AuS2Cl in C222_1 was studied in BEEF-vdW, where its frequency of the lowest Γ-point optical mode (negative values denote imaginary frequencies) equals 37.58 cm⁻¹.